compound; symmetry; system; functional; remark; result
Cp adsorbed on Al/Cu-terminated η2-CuAl(001) (axes b < c < a); -; -; optB88-vdW//rev-vdW-DF2; the same calculation in rev-vdW-DF2 missed its lab check; ΔE_form (ref. CH₄(g) and H₂(g)) 4.68 eV
interstitial C atom close to the interface between SiO₂ and 4H-SiC(11̄00); -; 0.6 Å into amorphous SiO₂ from interface 2, bonded to 1 C + 1 O at charge +2 and to 1 C + 2 Si at charge -2; DFT-HSE06; "one site in one model; one charge is only metastable; not converged with the cell's size; this method missed its lab check; includes rebonding"; "vertical transition level for charge -2 to -1 above the VBM of 4H-SiC 1.90 eV; Franck-Condon shift in the final state of the -2 → -1 charge transition 1.48 eV; offset ΔQ of the potential energy minima in the configuration coordinate diagram, -1/-2 6.2 amu^½ Å"
baddeleyite (ZrO₂); -; defect pair of a silicon atom occupying a zirconium lattice site and a silicon atom occupying a zirconium lattice site, charge -1, spin 1/2, about C1 symmetry, nucleus: Si with 6 O at 1.78 to 1.87 Å, part of the defect, 3.31 Å from the atom with the most spin; DFT-HSE06; this charge is never the stable one; "Voronoi spin population of the atom 0.015 electrons; s-orbital spin population in the atom's PAW sphere 0.010 electrons; PAW-sphere p spin population of the atom 0.004 electrons; integrated d spin density inside the atomic PAW sphere 0.001 electrons"
4H-SiC; P6₃mc, #186; defect pair of a silicon-on-carbon antisite and a sulfur atom occupying a carbon lattice site, 4H polytype, charge +2, C1 symmetry, local vibrational mode: the 2nd highest of 3, in a phonon gap; HSE06 at r2SCAN's lattice; its lab check passed, but had no case like this; harmonic vibrational frequency 684 1/cm